First-principles data

CuKO (I4/mmm), absolute temperature 300 K by r2SCAN → a-axis lattice thermal conductivity 2.9 W/m·K, lattice thermal conductivity along the b axis 2.9 W/m·K, κ_lat (c axis) 2.9 W/m·K
CdI2-type VI2 (P-3m1), absolute temperature 600 K by r²SCAN+U+rVV10 → phonon thermal conductivity 3.5 W/m·K, k_L (no isotope scattering) 3.5 W/m·K, lattice thermal conductivity at a crystallite size of 100 nm 2.8 W/m·K, lattice contribution to the thermal diffusivity 2.8 mm²/s, C_V per unit volume 1.26 MJ/(m³ K), mode-heat-capacity-weighted average anharmonic linewidth as a percentage of frequency 2.5
AgYBaTe2Se (Cmcm), absolute temperature 600 K by r²SCAN+rVV10 → phonon thermal conductivity 0.93 W/m·K, k_L (no isotope scattering) 0.93 W/m·K, lattice thermal conductivity at a crystallite size of 100 nm 0.77 W/m·K, lattice contribution to the thermal diffusivity 0.68 mm²/s, C_V per unit volume 1.37 MJ/(m³ K), mode-heat-capacity-weighted average anharmonic linewidth as a percentage of frequency 5.0
CaNbSbO6 (P-31c), at 300 K by r2SCAN → phonon thermal conductivity 6.3 W/m·K, k_L (no isotope scattering) 6.3 W/m·K, lattice thermal conductivity at a crystallite size of 100 nm 4.3 W/m·K, lattice contribution to the thermal diffusivity 2.7 mm²/s, C_V per unit volume 2.32 MJ/(m³ K), mode-heat-capacity-weighted average anharmonic linewidth as a percentage of frequency 2.0